{"formula": "Si", "case": "pair made of a substitutional Au dopant and a substitutional B dopant (Au_Si–B_Si), charge 0, Cs but nearly C3v symmetry, local vibrational mode: the highest of 2", "xc": "r2SCAN meta-GGA", "remark": "the ground state's spin is unsure; a nearby empty level may soften the modes too much; another spin is lower in r2SCAN", "harmonic wavenumber [cm-1]": 643, "harmonic wavenumber (64-site cell, one k-point) [cm-1]": 658, "harmonic wavenumber (¹⁰B in place of ¹¹B at the defect's B) [cm-1]": 668}
{"formula": "(101)-oriented alpha-cristobalite SiO₂ with 4.9 Q3 Si-OH surface sites per nm²", "case": "band of the antisymmetric Zr-Cl stretch of Cl bonded to Zr (one mode per cell) at the reacting site after the step Hf-O-H* + ZrCl4 → Hf-O-ZrCl3* + HCl (earlier: HfCl4 binds at O-H and loses Cl as HCl, then H2O replaces the grafted group's Cl with OH, releasing HCl (three times)), slab model with a cell area of 1.6 nm²", "xc": "DFT (PBEsol)", "remark": "such values missed their lab check in r2SCAN+rVV10; the product may have lower forms", "harmonic wavenumber [cm-1]": 408}